First-principles data

compound; functional; remark; longitudinal sound speed in the polycrystalline material [km s⁻¹]; speed of sound (shear waves, polycrystal) [km s⁻¹]; elastic Debye temperature θ_D [K]; measured
cubic BaSnO3; optB88-vdW; doubtful; 6.252; 3.711; 501.6; longitudinal speed of sound = 6150 m/s (cubic perovskite), transverse speed of sound = 3814 m/s, or 3.814 km/s (ceramic, 95% dense, ultrasonic pulse-echo), Debye temperature = 522 K (ceramic, from elastic constants, 95% dense, ultrasonic pulse-echo)